Calculations on C8H18N2O4 in C2/m (at 2 GPa) with G0W0+BSE yield a binding energy of the lowest Q = 0 exciton of 3.122 eV and a n(589 nm) with excitonic effects of 1.652.
Calculations on HgMg4S5 in R-3m with MS-PBEl yield a median energy of optical excitations of 6.261 eV.
In the lab, RhTi2 (phase not stated) shows a band gap of 0 eV (a metal, no gap). With HSE06, we obtain for RhTi2 in I4/mmm a calculated bandgap energy of 0.00 eV.
Calculations on CH4N2Se in P-42_1m (+3% (001) biaxial strain, out-of-plane dimension fixed) with r²SCAN+D3(BJ) (remark: doubtful: the result may have an error that comes from the set-up or the analysis) yield an electron band mass of 2.06 m₀.